| Compound | System | Theory | Remark | Shortest bond from adsorbate Se to surface Hf [Å] | Largest change in Se-H bond length on adsorption [Å] |
|---|---|---|---|---|---|
| H2Se on hydroxylated monoclinic HfO2(-111) with 2.3 terminal and 2.3 bridging OH per nm² | intact molecule, surface coverage 0.76 nm^-2 | r²SCAN+rVV10 | at best metastable, as a reacted form is lower in r2SCAN+rVV10 | 3.03 | 0.011 |